Calculated properties

Mg$_2$AgInSe$_4$ [I$\bar{4}$2m], Au incorporated on the Mg sublattice, 6.25% Au substitution by r2SCAN meta-GGA -> cell spin magnetic moment 1 μB, maximum local spin moment 0.221 μB
Heusler ZrNi2Ga [Fm-3m] by r2SCAN meta-GGA -> density of electronic states g(E) within roughly 0.4 eV on either side of the Fermi level 0.694 states/eV per atom
ZrPd3Ge2 [Pmc21], Ti substituting for Zr, 1 in 4 by HSE06 hybrid DFT -> density of electronic states g(E) within roughly 0.4 eV on either side of the Fermi level 0.405 states/eV per atom
Nb4AlSnC2 [P-6m2], Si substituting for C, 1 in 8 by GGA-PBEsol -> density of electronic states g(E) within roughly 0.4 eV on either side of the Fermi level 0.477 states/eV per atom
U$_3$As$_4$ [I$\bar{4}$3d], Pb incorporated on the As sublattice, substitution level 1/16 by GGA-PBEsol -> density of electronic states g(E) within roughly 0.4 eV on either side of the Fermi level 2.146 states/eV per atom, near-E$_F$ spin polarization 71.63 %, cell spin magnetic moment 23.06 μB, maximum local spin moment 1.731 μB
spinel Mg$_2$SiO$_4$, Pb incorporated on the Mg sublattice, substitution level 1/8 by r2SCAN meta-GGA -> substitutional energy 7.16 eV
ReO2F3 [P21/c] by r²SCANh -> computed maximum bandgap in the neighbourhood of the Fermi energy 4.978 eV, computed HOMO-LUMO gap 4.978 eV
Zr$_2$TaWC$_4$ [P2/m], Mo incorporated on the Ta sublattice, substitution level 1/4 by GGA-PBEsol -> density of electronic states g(E) within roughly 0.4 eV on either side of the Fermi level 0.306 states/eV per atom
KAgSe(100) surface [P4/nmm], 4.4 Å thin film by HSE06 hybrid DFT -> ionization potential (IP) 3.01 eV
NbVMo$_2$(110) surface [Fm$\bar{3}$m], 4.4 Å thin film by HSE06 hybrid DFT -> density of electronic states g(E) within roughly 0.2 eV on either side of the Fermi level 0.806 states/eV per atom
Mg2GeSiO6 [P21/c], neutral Ge vacancy, 40-atom cell by r2SCAN meta-GGA -> cell spin magnetic moment 4 μB, maximum local spin moment 0.532 μB
GeSb3 [R-3m] by DFT-LDA -> density of electronic states g(E) within roughly 0.4 eV on either side of the Fermi level 0.372 states/eV per atom, elastic stiffness coefficient c$_{11}$ 94.00 GPa, elastic stiffness coefficient c$_{12}$ 44.02 GPa, elastic stiffness coefficient c$_{13}$ 24.79 GPa, elastic stiffness coefficient c$_{33}$ 45.76 GPa, elastic stiffness coefficient c$_{44}$ 1.17 GPa